Cd2HgTe3 (P3m1) was studied in PBE+D3(BJ) (remark: doubtful: the gap is so narrow that the bands may be crossed or inverted), where its theoretical Eg^dir equals 0.087 eV.
Within HSE06@PBE, alarsite (aluminum arsenate) (-1.6% [0001] uniaxial strain) is found to have a theoretical band gap of 5.69 eV.